DFT results

- underdense amorphous InGaZnO4 of density 4.75 g/cm³, In atom (bonded to 5 O; to 6 O without the defect; 2.61 Å from the defect) at interstitial H (charge -1; as a hydroxyl; nearest metals Zn at 2.5 Å, In at 2.6 Å, Zn at 2.6 Å, In at 3.0 Å and Zn at 3.0 Å): r²SCAN (remark: not checked against measurements; a learned potential made the glass; it may ionize in a larger cell; metals trap two of the electrons, and in HSE06 such forms are almost never as stable as charge +1; without the cell's charged background, about 0.2 eV higher per unit of positive charge; with the core hole its sign may differ) initial-state In 1s binding-energy shift (relative to its element's mean in the defect-free film) 0.42 eV, initial-state In 1s binding-energy shift (relative to the same atom without the defect) 0.14 eV